With DFT (PBEsol), we obtain for Sc2MnPt9 [P4/mmm] an a of 3.924 Å and a lattice parameter c of 11.79 Å.
Calculations on the iridium palladium germanide IrPdGe₂ [Pmn2₁] with OFR2 (remark: doubtful: it includes the strain energy of another functional's geometry) yield an enthalpy of formation of -0.4 eV atom⁻¹.
With hybrid DFT (HSE06), we obtain for a film, in (112̄0) orientation, of scandium silver carbide Sc₂Ag₂C (~10 Å thick, indexed on the ordered crystal's axes, outermost Sc replaced by Hf) (remark: doubtful: this k-mesh is coarse for a metal) an electron work function of 3.5 eV.
With hybrid DFT (HSE06), we obtain for intermetallic CoPt [P1̄] a computed band gap E_g of 0.0 eV. Experimentally, CoPt (P4/mmm) has a band gap of 0 eV (metallic, no gap).
Calculations on a (1 0 0)-oriented surface of barium magnesium silicide BaMg₂Si₂ [I4/mmm] (slab thickness = 6.9 Å) with DFT (r2SCAN) yield an electronic density of states near the Fermi level (within about 0.2 eV) of 0.480 states/eV per atom.
With WC, we obtain for intermetallic Nb₂Mo [I4/mmm] an electronic density of states near the Fermi level (within about 0.2 eV) of 0.918 states/eV per atom and an avg. Fermi velocity v_F of 5.232 10⁵ m/s.
Calculations on the Zr_In⁰ defect in In₂Zr₈C₃N₃ [P3̄m1] (calculated in a cell of 48 atoms) with hybrid DFT (HSE06) yield an electronic density of states near the Fermi level (within about 0.4 eV) of 0.273 states/eV per atom.
With hybrid DFT (HSE06), we obtain for a neutral Ag-on-Au antisite (site 2 of 3) in Ba2Au4AgSi3 [P-4m2] (30-atom cell) an electronic density of states near the Fermi level (within about 0.4 eV) of 0.333 states/eV per atom.
With DFT (PBEsol), we obtain for the (010) surface of Hg2Zn3Se4Te [Imm2] (6.3 Å film) an E_vac − E_VBM of 4.8 eV.
Calculations on a (101̄0)-oriented surface of nickel copper tin antimonide Ni₆Cu₃Sn₂Sb [P3̄m1] (slab thickness = 7.2 Å) with DFT (PBEsol) yield a surface energy σ of 1.4 J/m².
With MACE-MPA-0 (machine-learned potential), we obtain for ordered LaZnSi₀.₇₅Ge₀.₂₅ [C2] a bulk modulus of 69 GPa.
With DFT (r2SCAN), we obtain for a (112̄0)-oriented surface of intermetallic CaPtGa [P6̄m2] (slab thickness = 4.3 Å) an average nearest-neighbor distance of 2.605 Å, a film thickness t from the outermost nuclear positions of 3.194 Å and a separation of the closest pair of atoms of 2.447 Å.